Within r²SCAN, Na2Hg(CO3)2 (R-3) is found to have an average QTAIM charge of Na of 0.89 e, an average QTAIM charge of Hg of 1.22 e, an average QTAIM charge of C of 2.35 e and an average QTAIM charge of O of -1.28 e.

MnGe2Te2F2 (P-4m2) was studied in r²SCAN, where its mass density equals 5.61 g/cm^3.

Na3Sm2TbTe6 (C2/m) was studied in r²SCAN+rVV10, where its me* equals 0.44 m_e.

La4NiAg3 (P4/mmm) was studied in r²SCAN, where its electric field gradient Vzz at Ni equals 0.36 ×10²¹ V/m², its asymmetry parameter of the electric field gradient at Ni equals 0.00, its Ni quadrupolar coupling constant CQ (absolute value) equals 1.41 MHz and its frequency of the uppermost Ni NQR line equals 0.703 MHz.

Within r²SCAN, WIr2Zn (P4/mmm) is found to have a ρ × λ (worst axis) of 10.3 ×10⁻¹⁶ Ω m².

Rh2TeSeBr2 (Cm) was studied in r²SCAN+rVV10, where its mean atomic volume equals 23.9 Å^3/atom.

Mn2NiAl (F-43m) was studied in r²SCAN, where its formation enthalpy equals -0.31 eV atom⁻¹.

DyYS2Br2 (Pmm2) was studied in r²SCAN+rVV10, where its density-of-states mass md* for holes equals 1.3 m_e, its effective density of states in the valence band at 300 K equals 3.6e+19 cm^-3 and its energy separation between the two highest valence bands equals 0.03 eV.

Within r²SCAN+rVV10, C2H8I3N (Pccn) is found to have an electric field gradient Vzz at C of 4.20 ×10²¹ V/m², an asymmetry parameter of the electric field gradient at C of 0.01, an electric field gradient Vzz at N of 1.34 ×10²¹ V/m², an asymmetry parameter of the electric field gradient at N of 0.84, a N quadrupolar coupling constant CQ (absolute value) of 0.662 MHz and a frequency of the uppermost N NQR line of 0.636 MHz.

LaFe3Al2 (P6/mmm) was studied in r²SCAN, where its σ_abs/V for a small spherical nanoparticle in water at λ = 400–700 nm equals 16 μm²/μm³ and its σ_abs/V for a small spherical nanoparticle in water at λ = 700–1350 nm equals 4.5 μm²/μm³.

Within r²SCAN+rVV10 shifted to the HSE06 gap, K3Tl3MgBr8 (R-3m) is found to have a n(E ⊥ c) at 589 nm of 1.86 and a real part of the refractive index for E ∥ c at 589 nm of 1.91.

C20H24Cl2N8Ru (I4) was studied in r²SCAN+rVV10, where its elastic tensor component C16 equals -3.3 GPa.

YMg2Au2Zn2 (R-3m) was studied in r²SCAN, where its electric field gradient Vzz at Zn equals 9.88 ×10²¹ V/m², its asymmetry parameter of the electric field gradient at Zn equals 0.00, its Zn quadrupolar coupling constant CQ (absolute value) equals 29.1 MHz and its frequency of the uppermost Zn NQR line equals 8.74 MHz.

Ag2Au8Zn (C2/m) was studied in r²SCAN, where its ρ × λ (worst axis) equals 12.2 ×10⁻¹⁶ Ω m².

Sc4HfSb5 (Immm) was studied in r²SCAN+rVV10, where its σ_abs/V for a small spherical nanoparticle in water at λ = 400–700 nm equals 12 μm²/μm³ and its σ_abs/V for a small spherical nanoparticle in water at λ = 700–1350 nm equals 5.8 μm²/μm³.

Within r²SCAN+U, Sr2NiPdO5 (Cmc21) is found to have a magnetic moment per atom of 0.00 μ_B/atom.

Within r²SCAN+rVV10 shifted to the HSE06 gap, C10H16O5 (P-1) is found to have a 589 nm refractive index along an indicatrix axis inclined at 58° to a of 1.57, a refractive index at 589 nm in a direction 43° from the b axis of 1.60 and a refractive index at 39° from [001] at a wavelength of 589 nm of 1.64.

Hf3MnCo2 (P4/mmm) was studied in r²SCAN, where its saturation magnetization equals 0.16 T and its degree of spin polarisation at the Fermi energy equals 61 %.

Within r²SCAN, MnPtAu2 (I4/mmm) is found to have a mean atomic volume of 16.4 Å^3/atom.

Within r²SCAN, Zn11AlSn (C2/m) is found to have a σ_abs/V for a small spherical nanoparticle in water at λ = 400–700 nm of 3.8 μm²/μm³ and a σ_abs/V for a small spherical nanoparticle in water at λ = 700–1350 nm of 1.1 μm²/μm³.

Within r²SCAN, Ti6Fe5Ir (Immm) is found to have a K0 of 91 GPa.

SrCaAu2Ga2 (P-3m1) was studied in r²SCAN, where its elastic tensor component C11 equals 127 GPa, its elastic tensor component C12 equals 55.6 GPa, its elastic tensor component C13 equals 41.2 GPa, its elastic tensor component C33 equals 59.1 GPa, its elastic tensor component C44 equals 26.6 GPa and its elastic tensor component C14 equals 1.5 GPa.

Within HSE06, AuCrF6 (R-3) is found to have a computed bandgap of 2.32 eV.

Within r²SCAN, Fe2Pd3Pt2 (Cmmm) is found to have a 3d orbital population per Fe atom (occupied states) of 6.5, a normalized first moment of the occupied Fe 3d projected density of states about EF of -3.49 eV, a 4d orbital population per Pd atom (occupied states) of 9.3, a normalized first moment of the occupied Pd 4d projected density of states about EF of -2.79 eV, a 5d orbital population per Pt atom (occupied states) of 9.0 and a normalized first moment of the occupied Pt 5d projected density of states about EF of -3.43 eV.